Computed values

| Compound | Symmetry | Case | Functional | Remark | Result |
|---|---|---|---|---|---|
| CaO₂₁P₆Ta₂ | C2/m, no. 12 | Ca(Ta) center, 4g site at (0, 0.24, 0) | r2SCAN with HSE06 band edges | further charges may be stable | (0/1-) charge transition level above the VBM 1.55 eV; (0/1-) charge transition level below the CBM 3.26 eV; (1-/2-) charge transition level above the VBM 1.87 eV; (1-/2-) charge transition level below the CBM 2.95 eV; (2-/3-) charge transition level above the VBM 2.43 eV; (2-/3-) charge transition level below the CBM 2.39 eV |
| BaMgF4 | Cmc21 | S on F's site, site 4a at 0 0.08 0.55 | r2SCAN with HSE06 band edges | further charges may be stable | number of singly occupied orbitals in the +3 charge state 0.00; number of singly occupied orbitals in the +2 charge state 1; number of singly occupied orbitals in the +1 charge state 0.00; number of singly occupied orbitals in the 0 charge state 1; number of singly occupied orbitals in the -1 charge state 0.00 |
| SnSb2Te4 | R-3m | - | DFT-HSE06 | - | theoretical monolayer energy gap 0.88 eV |
| Ag₃AuF₁₂(11̄0) surface | P1̄, no. 2 | F termination above F and F | DFT-r2SCAN | - | workfunction 8.57 eV |
| 4H-silicon carbide | - | nearest-neighbor P(Si)–Sc(Si) pair | DFT-HSE06 | - | E_bind for Fermi energy at the valence band edge (isolated defects minus complex) 0.21 eV; E_bind for Fermi energy at mid-gap (isolated defects minus complex) 0.52 eV; E_bind for Fermi energy at the conduction band edge (isolated defects minus complex) 0.52 eV; E_bind for neutral pair from neutral constituents (isolated defects minus complex) 3.19 eV |
| Ge₃O₈Si | P3₂21, no. 154 | Al(Si) center | r2SCAN with HSE06 band edges | further charges may be stable | emission FWHM at 300 K for electron capture in charge state 0 0.73 eV |
| SnO (tin monoxide) | Pmn2₁, no. 31 | Liᵢ center | DFT-HSE06 | - | (1+/0) charge transition level above the VBM 2.04 eV; (1+/0) charge transition level below the CBM 0.04 eV |
| As₃Sr₂Zn₂(001) surface | C2/m, no. 12 | Sr termination above As | DFT-r2SCAN | - | displacement of surface strontium atoms away from the middle of the slab -0.19 Å |
| ZnSe (zinc selenide) | - | migration of the Cl(Se)–V(Se) pair, zinc-blende, q=+1 | RPA+ on HSE06's orbitals | this method missed its lab check | migration energy Em for 3D transport 2.41 eV |
| CuFe₂InSe₄(001) surface | I4̄2m, no. 121 | a half-occupied layer of Fe termination above 2 Se, from the bulk band edges | DFT-r2SCAN | - | E_vac − E_CBM 5.25 eV |
| Cu₃NbS₂Se₂ | Cmm2, no. 35 | Co(Nb) center | r2SCAN with HSE06 band edges | - | (1+/0) charge transition level above the VBM 0.32 eV; (1+/0) charge transition level below the CBM 1.99 eV; (0/1-) charge transition level above the VBM 1.09 eV; (0/1-) charge transition level below the CBM 1.22 eV; (1-/2-) charge transition level above the VBM 2.20 eV; (1-/2-) charge transition level below the CBM 0.12 eV |
| HfSnS3 | Pnma | Sn on Hf's site | r2SCAN+rVV10 with HSE06 band edges | - | (0/1-) charge transition level above the VBM 1.31 eV; (0/1-) charge transition level below the CBM 0.36 eV; (1-/2-) charge transition level above the VBM 1.39 eV; (1-/2-) charge transition level below the CBM 0.28 eV |